Simulation summary

L21 ScCu<sub>2</sub>Al (110), 8.7 Å film by AM05 => workfunction 3.43 eV
NbPd2Al3 (space group P4/mmm), (101) surface, 8.5 Å film by r2SCAN meta-GGA => workfunction 4.38 eV
calcium digermanide, slab cut parallel to the (11-20) plane, about 10 Å thick by MS-PBEl => workfunction 3.54 eV
ScV<sub>2</sub>Ga<sub>4</sub> (101) (space group I4/mmm), 16.0 Å film by DFT-LDA => workfunction 4.86 eV